{"formula": "CsGe2KPd", "sg": "#187", "xc": "DFT (LDA)", "remark": "without LO-TO splitting", "highest Γ-point phonon frequency [1/cm]": 402}
{"formula": "N3Ta2V", "sg": "#190", "xc": "r²SCAN+SOC", "cell volume per atom [Å^3/atom]": 11}
{"formula": "PdSiS3", "sg": "C2/m", "xc": "TASK", "electron effective mass [m_0]": 0.70}
{"formula": "CuPtTi", "sg": "#129", "case": "in the TiPtAu lattice", "xc": "DFT-r2SCAN", "density of electronic states g(E) within roughly 0.2 eV on either side of the Fermi level [states/eV per atom]": 0.405, "orientationally averaged unscreened plasma frequency [eV]": 3.838, "bare in-plane plasma frequency ωp,ab [eV]": 4.192, "ħω_p,c [eV]": 3.010, "orientation-averaged ρλ product [10⁻¹⁶ Ω m²]": 16.76, "in-plane ρλ product [10⁻¹⁶ Ω m²]": 14.31}
{"formula": "BCu2InSe2Te2", "sg": "#1", "xc": "DFT-PBEsol", "computed direct band gap [eV]": 0.543}
{"formula": "Ca4O10Zr3", "sg": "#139", "xc": "DFT-PBEsol", "remark": "without LO-TO splitting", "highest Γ-point phonon frequency [1/cm]": 790}
{"formula": "C2F4InLu3", "sg": "#8", "xc": "PET-MAD-S 1.6 (machine-learned potential)", "lowest q = 0 optical phonon frequency ν_opt (minus sign if imaginary) [1/cm]": 78.38}
{"formula": "InY4Zn", "sg": "#123", "xc": "DFT-PBEsol", "cell volume per atom [Å^3/atom]": 26}
{"formula": "AsPO4", "sg": "Cmcm", "xc": "r²SCAN+rVV10", "computed band gap [eV]": 4.3}
{"formula": "AgCaGaZn", "sg": "#216", "xc": "DFT-PBEsol", "Debye temperature ΘD from the average sound velocity [K]": 142.7}
{"formula": "CSi2", "sg": "#10", "xc": "DFT-PBEsol", "cell volume per atom [Å^3/atom]": 13}
{"formula": "KHClI", "sg": "Pm", "case": "at 4 GPa", "xc": "DFT (LDA)", "computed direct band gap [eV]": 3.468}
{"formula": "PdSi2YZn", "sg": "#119", "xc": "DFT-HSE06", "remark": "doubtful: it includes the strain energy of another functional's geometry", "ΔHf [eV atom⁻¹]": -0.8}
{"formula": "Ag3Au3Sn2", "sg": "#187", "xc": "r²SCAN+rVV10", "cell volume per atom [Å^3/atom]": 19}
{"formula": "Ir2NiTi3Zn3", "sg": "#189", "case": "in the Ti3Ir2NiAl3 lattice", "xc": "WC", "computed band gap [eV]": 0.0}
{"formula": "NbNi2Si3", "sg": "P-4m2", "case": "on the lattice of VNi2Si3", "xc": "DFT-r2SCAN", "density of electronic states g(E) within roughly 0.2 eV on either side of the Fermi level [states/eV per atom]": 0.414}